Calculated properties

formula & space group & case & functional & remark & result & experiment \\
\hline
surface-fluorinated monoclinic ZrO$_{2}$($\bar{1}$11) (F coverage: 18.0 atoms/nm²) & - & reaction Zr* + 4 F* + 4 CH4(g) → Zr vacancy + Zr(CH3)4(g) + 4 HF(g) at a top Zr atom (originally bonded to 6 F; already out on the surface, 6.4 Å from its lattice site), reconstructed surface, 1.33 nm² cell & r²SCAN+rVV10 & this method missed its lab check on which materials etch; the surface has many rebuilt forms, and lower ones may exist; the surface is metastable, as it has a lower form & overall reaction energy per removed atom 12.54 eV & - \\
a single V adatom on Ni(100) & - & - & transition-state theory on r²SCAN+rVV10 with RPBE's prefactor & this method missed its lab check on barriers; functionals disagree on its spin; the prefactor is assumed, and may be tenfold off & site-exchange rate per path with a top-layer atom, 25 °C 1.6e-07 s⁻¹; site-exchange rate per path with a top-layer atom, 100 °C 0.0013 s⁻¹; site-exchange rate per path with a top-layer atom, 250 °C 34 s⁻¹; site-exchange rate per path with a top-layer atom, 400 °C 9700 s⁻¹ & - \\
zinc-blende GaAs & - & complex formed by substitutional B on the Ga site and a vacancy on the As sublattice (B$_{Ga}$–V$_{As}$), charge +1, Cs symmetry, local vibrational mode: the 2nd highest of 3 & r2SCAN & - & isotopic shift Δν in the harmonic approximation (¹⁰B relative to ¹¹B at the B atom of the defect) 27.5 cm⁻¹ & - \\
α-cristobalite SiO2(101) with 4.9 single silanols per nm² & - & band of the Si-O stretch of OH bonded to Si and Y (one mode per cell) at the reacting site before the step Y-O-H* + HfCl4 → Y-O-HfCl3* + HCl (earlier: YCp3 binds at O-H and loses Cp as CpH, then H2O replaces the grafted group's Cp with OH, releasing CpH (twice)), 1.6 nm² cell & rev-vdW-DF2 & such values missed their lab check in r2SCAN+rVV10; one OH had gained or lost an atom beforehand, which the equation doesn't show & band position (harmonic approximation) 846 cm⁻¹ & - \\
cubic diamond (C) & - & substitutional Se dopant (Se$_{C}$), charge -1, spin 1/2, about Cs symmetry, nucleus: C with 4 C at 1.51 to 1.55 Å, 3.78 Å from the atom with the most spin, mean of 2 alike & r²SCAN on HSE06 geometries & this charge is never the stable one; probably depends on the cell's size & atomic spin population (Voronoi partitioning) 0.012 electrons & - \\
ZrSiO$_{4}$ & I4$_{1}$/amd & complex formed by a vacancy on the O sublattice and the H interstitial (V$_{O}$–H$_{i}$), charge -3, atom: Si with 3 O at 1.74 to 1.77 Å and 1 H at 1.76 Å, 1.3 Å from the defect & r²SCAN ΔSCF & such values missed their lab check; the frozen core may make Si's shifts 10 to 20% too large & ΔBE(Si 2p) vs. defect-free bulk -2.92 eV; Si 2p initial-state CLS vs. defect-free bulk -2.03 eV; screening contribution to the Si 2p binding-energy shift with respect to the pristine crystal -0.89 eV & - \\
a bilayer of α-In2Se3-type In2S3 (fourfold side down) on α-In2Se3-type In2S3 (fourfold side up) sliding from AcBbA BcCaB to AcBbA CaAbC stacking & - & at -4% biaxial strain, sites lettered from the bottom, anions in capitals & r²SCAN+rVV10 & this method missed its lab check; a layer's own planes slip at some shifts, so it may keep its form only by symmetry & shear domain wall width (Frenkel-Kontorova model) 4.20 nm & - \\
β-Si3N4(0001) with 6.0 Cl and 6.0 NH per nm² & - & etch step (*N)2(*NH)SiCl + HF(g) → (*N)(*NH)SiClF + *NH (HF breaking the Si-N back bond (to *N)), 1.50 nm² cell & HSE06-D3(BJ)//r²SCAN+rVV10 with a ωB97M-V cluster correction & r2SCAN+rVV10 missed its lab check on barriers; a higher saddle may lie on the way & E(TS) − E(adsorbed reactants) 1.83 eV; transition-state energy relative to the separated reactants 1.67 eV; reverse activation energy 1.50 eV & - \\
the reaction Ru(Me-amd)2(CO)2* + H* → Ru(Me-amd)(CO)2* + HMe-amd* on Ru/Si-terminated CsCl-type RuSi(110) & - & HMe-amd: N,N'-dimethylacetamidine, Me-amd: N,N'-dimethylacetamidinate & RPBE//rev-vdW-DF2 & the saddle is only one stage's, and another may be higher; the barrier may be far too high, as the path may not begin at the reactant's lowest pose; DFT didn't follow the whole path; the top lies below the separated reactants or products & activation barrier from reactants adsorbed at infinite separation -0.10 eV & - \\
Pt(111)/wz-AlN(0001)/Pt(111) heterostructure under short-circuit conditions & - & 8 cation planes thick, fcc Pt strained to fit the film, abrupt single-domain model, with 2/3 N added for each outermost cation at its top interface & LDA on r²SCAN+rVV10 geometries & not checked against measurements; an electrode reconstructed; such voltages were far off in lab checks, mostly with the wrong sign & top-minus-bottom electron barrier asymmetry at D = 0, expressed as a voltage 0.05 V & - \\
In-Zn-O in the amorphous phase (In:Zn at. ratio 1:3) & - & H atom (neighbours In at 1.76 Å (which has 4 O); nearest O at 2.56 and 2.76 Å) at interstitial H (charge -1; as H on metal; nearest metals In at 1.8 Å, Zn at 2.5 Å, Zn at 2.6 Å, Zn at 2.7 Å and Zn at 3.2 Å) & LAK on r²SCAN geometries & such values missed their lab check, which had only other elements; a learned potential made the glass; usually not the lowest form at this charge & ²H quadrupole coupling constant C_Q 0.057 MHz; quadrupolar asymmetry 0.13 & - \\
zinc-blende CdTe & F$\bar{4}$3m & substitutional Bi on the Te site (Bi$_{Te}$) & DD-RSH-CAM & spin-orbit coupling matters here, and is left out; this method missed its lab check & donor level (+/0) above E$_{v}$ 0.31 eV; donor level (+/0) below E$_{c}$ 1.66 eV; acceptor level (0/-) above E$_{v}$ 0.78 eV; acceptor level (0/-) below E$_{c}$ 1.18 eV & CdTe (F-43m): defect level above the valence band = 0.3 eV (single crystal, for Bi, acceptor, presumed Te site), defect level above the valence band = 0.3 eV (single crystal, for Bi, acceptor, presumed Bi on Te site) \\
adsorbate-free wurtzite-type ZnO(10$\bar{1}$0) & - & Mo atom (bonded to 2 O and 2 Cl, and to O of the surface) of intact adsorbed MoO2Cl2, surface coverage 0.75 nm⁻² & r²SCAN+rVV10 & partly dissociated, with a bond stretched by over 18%; at best metastable, as a reacted form is lower & Mo-O bond length (min) 1.67 Å; Mo-O bond length (max) 1.74 Å; Mo-Cl bond length (min) 2.27 Å; Mo-Cl bond length (max) 2.73 Å; Mo–O bond length to the surface 1.91 Å; height above the topmost non-hydrogen atom of the adsorbate-free surface 1.9 Å & - \\
monoclinic As2Se3 & P21/c & interstitial Ar & DD-RSH-CAM & the carriers may be the host's own; a lower state may be missing; this method missed its lab check & lower end of the stable charge-state range -2 e & - \\
diamond cubic Si & Fd$\bar{3}$m & substitutional Be dopant (Be$_{Si}$), charge -1, spin 1/2, about Cs symmetry, nucleus: Si with 4 Si at 2.36 to 2.38 Å, 5.78 Å from the atom with the most spin, mean of 2 alike & HSE06 & probably depends on the cell's size; the isotropic part lacks core polarization & isotropic ²⁹Si hyperfine parameter A$_{iso}$ -12.0 MHz; anisotropic part b of the silicon-29 hyperfine interaction (where A∥ = a + 2b) -5.16 MHz & - \\
a-HfO$_{2}$ with OH coverage of 6.7 nm⁻² & - & C atom (in C9H17N2Zr; bonded to H, 2 C and Zr; one of 5 alike) of the adsorbed product of the step O-H* + ZrCp(NMe2)3 → O-Zr(C5H5)(NMe2)2* + HNMe2, surface coverage 0.84 nm⁻² & PBEsol ΔSCF on r²SCAN+rVV10 geometries & its lab check passed, but had no case like this; one small patch, and a learned potential made the glass; the product may have lower forms & C 1s BE (vs. E$_{vac}$ of the adsorbate-free surface, one-point calibration to experiment) 288.97 eV & - \\
planar-constrained hexagonal h-AlN with 16.7% of the cations replaced by Zn and 16.7% by Ti & - & film constrained in plane to the (0001) net of the wurtzite phase, equibiaxial strain 0%, alloy modeled by one Al$_{32}$Zn$_{8}$Ti$_{8}$N$_{48}$ SQS & LDA & not checked against measurements & cell parameter a 3.142 Å; unit-cell dimension along the c axis 4.454 Å & - \\
amorphous phase of In-Ga-Zn-O with 1:4:1 cation stoichiometry & - & O atom (bonded to 2 Ga and 1 Zn; 3.18 Å from the defect) at an O vacancy holding two H (charge +2; as one H on metal and a hydroxyl; the missing O was bonded to 3 Ga; nearest metals Ga at 1.5 Å, Zn at 2.9 Å, Ga at 3.0 Å, Ga at 3.0 Å and Ga at 3.0 Å) & HSE06 on r²SCAN geometries & such values missed their lab check; a learned potential made the glass; includes a lasting rearrangement of the glass & ¹⁷O QCC (C_Q) 5.41 MHz & - \\
IrSi & Pnma & I interstitial (I$_{i}$), energetically most favorable site, I dislodges Si and takes its place, 6 Ir and 3 Si around I, host Si moved off regular sites, for HI decomposing to dissolved I and free H$_{2}$ & r2SCAN & not checked against measurements; the lowest interstitial has a host atom off its site, which may take a high barrier to reach; the small cell strains the interstitial, raising its energy & solution energy without ZPE correction 5.92 eV; heat of solution with zero-point correction 5.95 eV & - \\
SiH$_{2}$CH$_{2}$CHCH$_{2}$* → CH$_{2}$CHCH$_{2}$* + SiH$_{2}$* on the Ni/Si-terminated NiSi(010) surface (b < a < c) & - & - & harmonic transition-state theory on RPBE//rev-vdW-DF2 & - & log₁₀ of the forward rate constant k$_{f}$ (s⁻¹) at 200 °C 4.2; log₁₀ of the forward rate constant k$_{f}$ (s⁻¹) at 300 °C 5.8; log₁₀ of the forward rate constant k$_{f}$ (s⁻¹) at 400 °C 6.9; log10 of the reverse rate coefficient in s⁻¹ per surface site at 300 °C, for unit coverages of the reacting species 5.1 & - \\
polar orthorhombic (Pca21) ZrO2 with Er on 6.25% of the cation sites and compensating vacancies on 1.56% of the O sites & - & (111) film at 0% biaxial strain, one quasi-random Zr30Er2O63 cell, uniform polarization reversal through the tetragonal structure & r2SCAN & not checked against measurements & polarization reversal barrier 31.5 meV per formula unit; relative energy of the reversed state (initial state = 0, dopants not redistributed) 12.3 meV per formula unit; spontaneous polarization P$_{s}$ (half the switched charge along c) 46.6 μC/cm2 & - \\
VC & Fm$\bar{3}$m & B bound to the C vacancy, B coordinated by 6 V & r2SCAN & run without spin, though r2SCAN would give the crystal moments & energy quantum of the softest of the three localised boron vibrations with the host held fixed 80 meV; second-lowest of the three local vibrational mode energies of B (host atoms fixed) 80 meV; energy of the highest of the three local vibrational modes of B in a frozen host lattice 80 meV & - \\
reaction Ni(CH2CHCH2)(Cp)* → Ni(CH2CHCH2)* + (Cp)* on Al/Ni-terminated NiAl(110) precovered with 12.8 Al per nm² & - & 0.94 nm² of surface per periodic cell & rev-vdW-DF2 & this method puts whole depositions too far uphill; the surface itself rearranges & surface reaction energy ΔE, each adsorbate in its own cell -1.07 eV & - \\
Pd on Ta's site in amorphous Ta40W35Si25 & - & mean over sites & r2SCAN & not checked against measurements; a learned potential made the glass; only 2 sites gave a value; sites were chosen for an easy hop of the host's atom & binding energy with an adjacent tantalum vacancy, positive when binding is favorable 0.13 eV; hopping barrier to a neighbouring vacant Ta site 0.46 eV; difference in vacancy-mediated diffusion activation energy from Ta self-diffusion, taken as barrier difference less vacancy binding energy -0.61 eV & - \\
gas-phase silylation Ir(acac)(cod) + SiH$_{2}$Cl$_{2}$ → Ir(SiHCl$_{2}$)(cod) + Hacac & - & Hacac: acetylacetone (enol), acac: acetylacetonate, cod: 1,5-cyclooctadiene & transition-state theory with Eckart tunneling on ωB97M-V//ωB97X-D3(BJ) & not checked against measurements & log10 rate constant (cm3 molecule-1 s-1, 100 °C, high-P limit) -22.5; log10 rate constant (cm3 molecule-1 s-1, 200 °C, high-P limit) -19.9; log10 rate constant (cm3 molecule-1 s-1, 300 °C, high-P limit) -19.0; log10 rate constant (cm3 molecule-1 s-1, 400 °C, high-P limit) -18.4 & - \\
H$_{2}$O* → OH* + H* on Mo(321) precovered with 10.8 F/nm² & - & 1.11 nm² of surface per periodic cell & RPBE//rev-vdW-DF2 & the barrier may be too high, as the path starts above the reactants' lowest state; the layer rearranges into a higher form than its reference, and a lower one may exist; it binds differently on the clean surface & transition-state destabilization relative to the clean surface, both energies referenced to the gas (positive = less stable) 0.88 eV & - \\
wurtzite-type GaN with magnesium substituted on 8.33% and hafnium on 8.33% of the cation sites & - & (0001) film, -2% biaxial strain, Ga$_{40}$Mg$_{4}$Hf$_{4}$N$_{48}$ SQS cell, homogeneous polarization switching via the h-BN-like structure & r²SCAN+rVV10 & - & mean anion travel with respect to the cation sublattice 1.324 Å; average dynamical charge per anion along the switching path -2.92 e & - \\
extra H atom at an interstitial site near the amorphous Al$_{2}$O$_{3}$/amorphous SiO$_{2}$ interface & - & host a-SiO$_{2}$, depth from interface 1: 3.6 Å, bonded neighbors: 1 O at q = +1, 1 Si at q = -1, Fermi level: VBM of a-Al$_{2}$O$_{3}$, reservoir: H$_{2}$ molecules & HSE06 & one site in one model; not checked against measurements & formation energy, charge state 0 2.29 eV & - \\
gaseous GaCl2(dmp) & - & name: dichloro(3-dimethylaminopropyl)gallium & binary-encounter-Bethe (BEB) theory on G0W0 levels//ωB97X-D3(BJ) & this method missed its lab check & maximum total electron ionization cross section σ$_{max}$ 25.8 Å² & - \\
Al$_{0.25}$Ga$_{0.75}$N/SiO$_{2}$ heterostructure formed on the polar surfaces of Al$_{0.25}$Ga$_{0.75}$N & - & Ga atom (bonded to 3 N at 1.90 to 1.96 Å and 1 F at 1.99 Å; bonded to the added F; 0.9 Å into the Al0.25Ga0.75N from the interface at the metal face (0001) of Al0.25Ga0.75N) at a Ga dangling bond (backed by three N) with added F (charge 0; 0.2 Å into the Al0.25Ga0.75N from the interface at the metal face (0001) of Al0.25Ga0.75N) in a stack & PBEsol ΔSCF on HSE06 geometries & atoms' shifts narrowly missed their lab check; one small model of the interface & Ga 2p core-level shift (CLS) from the mean binding energy inside the Al$_{0.25}$Ga$_{0.75}$N in the absence of the defect 0.60 eV; initial-state component of the Ga 2p binding-energy shift, referenced to the average peak position inside the pristine Al$_{0.25}$Ga$_{0.75}$N 0.30 eV; total Ga 2p BE shift minus its initial-state part (ref. mean line inside defect-free Al$_{0.25}$Ga$_{0.75}$N) 0.30 eV & - \\
amorphous In-Ga oxide (In:Ga = 2:1) & - & O atom (neighbours Ga at 1.94 Å (which has 5 O), In at 2.13 Å (6 O), In at 2.23 Å (6 O), In at 2.27 Å (6 O)), defect-free, quenched sample 3 & LAK ΔSCF on r²SCAN geometries & not checked against measurements; a learned potential made the glass & core-electron binding energy shift ΔCEBE of O 1s from the O mean in the defect-free film 0.30 eV & - \\
amorphous Ga-Zn oxide (Ga:Zn = 1:5) & - & Zn atom (bonded to 4 O; 3.33 Å from the defect) at an O vacancy (charge +2; the missing O was bonded to 4 Zn; nearest metals Zn at 1.9 Å, Zn at 2.0 Å, Zn at 2.3 Å, Zn at 2.4 Å and Ga at 2.9 Å) & r2SCAN & such values missed their lab check; a learned potential made the glass; the sign means little, as η is near 1 & ⁶⁷Zn C_Q -16.7 MHz; quadrupolar asymmetry 0.97 & - \\